DFT results

Task: estimate the DFT-LDA result for KSr2O6I in R-3 (remark: without LO-TO splitting).
Answer: maximum zone-center phonon frequency (no LO-TO splitting) 675 1/cm

Q: What does DFT (r2SCAN) give for Al2SnSe in I-42d (on the lattice of Al2SnTe)?
A: The theoretical direct gap Eg,dir is 0.683 eV.

Q: What does rev-vdW-DF2 give for ordered Zr₀.₅Hf₀.₅GeSb in P4mm?
A: The DOS near EF (about ±0.2 eV) is 0.363 states/eV per atom.

Q: What does DFT (r2SCAN) give for KRb₂TeF in P4/mmm?
A: The bulk elastic modulus is 21 GPa.

Q: What does DFT (r2SCAN) give for ordered Cd₀.₅Hg₀.₂₅Zn₀.₂₅Se₀.₂₅S₀.₇₅ in Pmm2?
A: The CBM effective mass is 0.11 m_0.

Q: What does HSE06+D3(BJ) give for ZrAuBr₆ in P-1?
A: The DOS near EF (about ±0.2 eV) is 0.507 states/eV per atom.

Task: estimate the DFT (PBEsol) result for Ru₆ZnSi in P4/mmm.
Answer: DOS near EF (about ±0.2 eV) 1.080 states/eV per atom, Hill shear modulus 103.8 GPa, E_VRH 277.8 GPa, elastic tensor component C11 385.7 GPa, elastic tensor component C12 250.2 GPa and elastic tensor component C13 224.1 GPa

Q: What does HSE06+D3 give for Pb₂CdI₆ in P-31m (-1.5% equibiaxial strain in (0001))?
A: The theoretical direct gap Eg,dir is 3.405 eV, the strain energy is 2.107 meV atom⁻¹ and the avg. in-plane stress (+ = tension) is -0.520 GPa.